formula  space group  case  method  remark  result
CdBr2  -  two-dimensional (2D) nanosheet  GGA-PBE  -  electron affinity 4.1 eV
Ga4AlAs5  R3m  Sn substituting for Ga (site 4 of 4), 1 in 16  LDA  doubtful: it includes the strain energy of another functional's geometry  substitution energy 1.3 eV